| crystal | space group | method | isotropic aggregate V$_{S}$ [km/s] | elastic Debye temperature θ$_{D}$ [K] |
|---|---|---|---|---|
| Hg$_{2}$As$_{3}$P | Pc, No. 7 | hybrid DFT (HSE06) | 1.986 | 221.3 |